DFT results

crystal & case & theory & min. d(H···H) between adsorbate and inhibitor [Å] & height of the precursor Ru atom above the topmost heavy atom of the undisturbed layer [Å] & adsorbate net charge from Bader analysis [e] \\
\hline
clean (111) surface of copper & tricarbonyl(trimethylenemethane)ruthenium adsorbed on a full inhibitor layer of butylphosphonic acid (bound by BuPO3H2 → PC4H10O3* + ½ H2; 5.4 per nm²), 1.48 nm² cell & r²SCAN+rVV10 & 2.20 & 3.5 & 0.00 \\